First-principles data

| formula | symmetry | functional | result |
|---|---|---|---|
| CoSnF4 | P-1 | r2SCAN+U | ratio of bulk modulus to shear modulus 1.16; longitudinal speed of sound 3.69 km s⁻¹; shear wave velocity 2.34 km s⁻¹; mean acoustic wave velocity 2.57 km s⁻¹; Debye temperature 319 K; glass limit of κ_lat 0.81 W/(m K) |
| Pb3Fe2(PO4)4 | P21/c | r2SCAN+U | average volume of lead atoms by Bader partitioning 23.6 Å^3; average volume of iron atoms by Bader partitioning 7.6 Å^3; average volume of phosphorus atoms by Bader partitioning 2.8 Å^3; average volume of oxygen atoms by Bader partitioning 14.9 Å^3 |
| LaMoN3 | Pm | r2SCAN meta-GGA | number of electrons in occupied 5d states per La atom 1.3; VBM-referenced center of mass of the occupied La 5d partial DOS -3.27 eV; number of electrons in occupied 4f states per La atom 0.2; VBM-referenced center of mass of the occupied La 4f partial DOS -2.01 eV; number of electrons in occupied 4d states per Mo atom 3.7; VBM-referenced center of mass of the occupied Mo 4d partial DOS -4.40 eV |
| Ca6GeO8 | Fm-3m | r2SCAN meta-GGA | ratio of bulk modulus to shear modulus 1.53; longitudinal speed of sound 7.84 km s⁻¹; shear wave velocity 4.63 km s⁻¹; mean acoustic wave velocity 5.13 km s⁻¹; Debye temperature 636 K; glass limit of κ_lat 1.7 W/(m K) |
| La2Rh3SnGe4 | P-4m2 | r2SCAN meta-GGA | nearest-neighbour bond length d(Rh–Ge) 2.41 Å; nearest-neighbour bond length d(Sn–Ge) 2.71 Å; nearest-neighbour bond length d(La–Ge) 3.28 Å |
| GdInI6 | C2 | r2SCAN+rVV10 | main component Vzz of the EFG tensor at Gd 0.87 ×10²¹ V/m²; asymmetry parameter η of the Gd EFG tensor 0.48; absolute value of the nuclear quadrupole coupling constant of gadolinium 26.7 MHz; Gd NQR frequency ν_NQR (highest line) 13.9 MHz; main component Vzz of the EFG tensor at In -1.20 ×10²¹ V/m²; asymmetry parameter η of the In EFG tensor 0.48 |
| zircon-type YbAsO4 | - | r2SCAN meta-GGA | ΔE to next VB (same spin) 0.00 eV |
| K2Te4O9 | P21/c | r2SCAN meta-GGA | electron effective mass along [101] 1.1 mₑ; me* along b 1.6 mₑ; electron effective mass along an axis tilted 3 degrees from [10−1] 8.2 mₑ |
| CuHgPdO4 | Imma | r2SCAN meta-GGA | ΔE to next VB (same spin) 0.02 eV |
| Ti8PdSi2Bi4 | I-42m | r2SCAN meta-GGA | absolute value of the nuclear quadrupole coupling constant of palladium 2.46 MHz; Pd NQR frequency ν_NQR (highest line) 0.738 MHz; main component Vzz of the EFG tensor at Si 3.44 ×10²¹ V/m²; asymmetry parameter η of the Si EFG tensor 0.18; main component Vzz of the EFG tensor at Bi -15.2 ×10²¹ V/m²; asymmetry parameter η of the Bi EFG tensor 0.89 |
| Ba3AuGa | Fmmm | r2SCAN meta-GGA | hyperbolic spectral bandwidth Δ(ħω) 0.00 eV; absorptive part ε2 of the interband dielectric function averaged from 800 to 2500 nm 27 |
| MgPoO3 | Pnma | r2SCAN shifted to the HSE06 gap | na(589 nm) 2.31; refractive index for 589 nm light polarised parallel to the b-axis 2.41; index of refraction for c-polarized light (589 nm) 2.38 |
| CsAgPdCl6 | P312 | r2SCAN+rVV10 | conduction-band density-of-states effective mass 8.0 mₑ; effective conduction band density of states (300 K) 5.7e+20 cm⁻³; energy separation between the two lowest conduction bands 0.04 eV; effective mass of a hole (m*h) 24 mₑ; valence-band density-of-states effective mass 20 mₑ; effective density of states in the valence band at 300 K 2.2e+21 cm⁻³ |
| AlZrSbO6 | P42nm | r2SCAN meta-GGA | ab-plane hole mass 1.7 mₑ; hole effective mass along [001] 2.0 mₑ |
| Tl2CeU3O12 | R-3m | r2SCAN meta-GGA | conduction-band density-of-states effective mass 32 mₑ; effective conduction band density of states (300 K) 4.5e+21 cm⁻³; energy separation between the two lowest conduction bands 0.15 eV; effective mass of a hole (m*h) 3.4 mₑ; valence-band density-of-states effective mass 8.2 mₑ; effective density of states in the valence band at 300 K 5.9e+20 cm⁻³ |
| SrLaGe2 | Pmc21 | r2SCAN meta-GGA | number of electrons in occupied 5d states per La atom 2.3; occupied La 5d band center relative to the Fermi level -1.93 eV; number of electrons in occupied 4f states per La atom 0.1; occupied La 4f band center relative to the Fermi level -1.55 eV; number of electrons in occupied 4s states per Ge atom 1.5; occupied Ge 4s band center relative to the Fermi level -8.44 eV |
| LiTaIrAl | F-43m | r2SCAN shifted to the HSE06 gap | zero-frequency electronic refractive index 4.09; optical dielectric constant 16.7; RI at 589 nm 6.05; energy at which direct absorption first reaches 1 per micrometre 2.06 eV; theoretical E_onset − Eg 1.00 eV; energy at which direct absorption first reaches 10 per micrometre 2.13 eV |
| V6W5Ru | Immm | r2SCAN meta-GGA | Fermi-level density of states 0.49 per eV per atom |
| La2Co3RuGe4 | P-4m2 | r2SCAN meta-GGA | net spin moment 0.00 Bohr magnetons per atom |
| GaC3NH12 | R3m | r2SCAN+rVV10 shifted to the HSE06 gap | energy at which direct absorption first reaches 1 per micrometre 6.97 eV; theoretical E_onset − Eg 0.10 eV; energy at which direct absorption first reaches 10 per micrometre 6.97 eV; direct-transition absorption coefficient α(589 nm) 0.00 per μm; ideal solar cell efficiency η (thickness L = 0.5 μm, direct absorption) 0.0 % |
| Mn3Si3O10 | C2/c | r2SCAN+U | m*h,b 11 mₑ |
| C11H10MoNO4Pt | P-1 | r2SCAN+rVV10 | average volume of nitrogen atoms by Bader partitioning 10.8 Å^3; average volume of hydrogen atoms by Bader partitioning 6.2 Å^3; average volume of molybdenum atoms by Bader partitioning 12.9 Å^3; average volume of platinum atoms by Bader partitioning 24.1 Å^3; average volume of carbon atoms by Bader partitioning 9.6 Å^3; average volume of oxygen atoms by Bader partitioning 18.5 Å^3 |
| FePt9Ga2 | P4/mmm | r2SCAN meta-GGA | K0 243 GPa |
| Pt2NiIn | P4/mmm | r2SCAN meta-GGA | formation enthalpy -0.36 eV atom⁻¹ |